{"compound": "a-In-Zn-O (cation ratio In:Zn = 1:2)", "system": "In atom (bonded to 4 O; 3.23 Å from the defect) at interstitial H (charge +1; as a hydroxyl; nearest metals Zn at 2.4 Å, Zn at 2.6 Å, Zn at 2.6 Å, In at 2.7 Å and In at 2.8 Å)", "method": "LAK on r2SCAN geometries", "remark": "such values missed their lab check, which had only other elements; a learned potential made the glass", "quadrupole coupling C_Q of ¹¹⁵In [MHz]": 185}
{"compound": "rutile (TiO2)", "system": "W substitutional on Ti (W_Ti), charge +1, spin 1/2, about D2h symmetry, nucleus: O with 2 Ti at 1.96 to 2.00 Å and 1 W at 1.98 Å, 1.98 Å from the atom with the most spin, mean of 4 alike", "method": "HSE06", "remark": "the sign means little, as η is near 1", "quadrupole coupling eQVzz/h of ¹⁷O [MHz]": -1.72, "field-gradient asymmetry η": 0.93}